Simulation summary

formula, space group, functional, result
SrRh2InSn, P4/nmm, r2SCAN meta-GGA, B0 96 GPa
Ca2PtCuAl4, Amm2, r2SCAN meta-GGA, bare plasma frequency ωpl 4.58 eV; Fermi velocity vF (rms) 6.40 ×10⁵ m/s; λ × ρ0 16.1 ×10⁻¹⁶ Ω m²; minimum plasma energy ħω_p 3.94 eV; maximum plasma frequency 5.17 eV; ρλ along the most favorable axis 13.8 ×10⁻¹⁶ Ω m²
La3CoC4, C2/m, r2SCAN meta-GGA, average Bader charge of La 1.46 e; average Bader charge of Co -0.24 e; average Bader charge of C -1.03 e
CsAg2InCl6, R3, r2SCAN+rVV10 shifted to the HSE06 gap, no(589 nm) 1.89; refractive index along the c axis at 589 nm 1.90
Ni7In2GaAs2, C2/m, r2SCAN meta-GGA, free-carrier plasma energy without interband screening 3.34 eV; minimum unscreened ħω_p over polarizations 2.69 eV; position of the lowest plasmon resonance 15.08 eV; −Re(ε)/Im(ε) at a wavelength of 633 nm 0.48; solar energy absorption of an opaque layer 35 %; T_vis of a 10 nm film 24 %
Ba2Pt3AgSi4, P-4m2, r2SCAN meta-GGA, R(450 nm) 43 %; R(550 nm) 56 %; R(633 nm) 62 %; R(650 nm) 63 %
Gd2OS2, P21/c, HSE06 hybrid DFT, computed VBM–CBM gap 3.46 eV
AgCrGeSe3, Cmcm, HSE06 hybrid DFT, computed VBM–CBM gap 1.32 eV
ordered Mg0.5Cd0.5Se, R3m, r2SCAN+rVV10, ab-plane hole mass 0.59 m_0; mh* along c 4.1 m_0
CaY2, I4/mmm, r2SCAN meta-GGA, hyperbolic spectral bandwidth Δ(ħω) 0.00 eV; absorptive part ε2 of the interband dielectric function averaged from 800 to 2500 nm 32
Ca3Cu3Al8, C2/m, r2SCAN meta-GGA, formation energy per atom -0.27 eV/atom
In2SnGeTe4, P2/m, r2SCAN+rVV10, shortest Ge–Te distance 3.01 Å; shortest In–Te distance 3.06 Å; shortest Sn–Te distance 3.11 Å
KAuCl3, P2_1/c, r2SCAN+rVV10, energy above the convex hull 2 meV atom⁻¹; crystal binding energy relative to isolated atoms 2.97 eV/atom; density 4.24 g/cm^3; formation energy E_f calculated with spin–orbit coupling (SOC) -1.235 eV/atom
ordered Ba2.5Sr0.5Zn2, P4/mmm, r2SCAN meta-GGA, ε2 at 3 eV excluding the intraband (Drude) term 3.0; ε2 at 5 eV excluding the intraband (Drude) term 2.5
RbTl2PuI6, R3, r2SCAN+U, computed Eg (direct) 1.61 eV; computed band gap in the presence of spin-orbit coupling 1.65 eV
TaMoRuPt, Pmmm, r2SCAN meta-GGA, 44 component of the elastic stiffness tensor in Voigt notation 205 GPa; 55 component of the elastic stiffness tensor in Voigt notation 178 GPa; 66 component of the elastic stiffness tensor in Voigt notation 157 GPa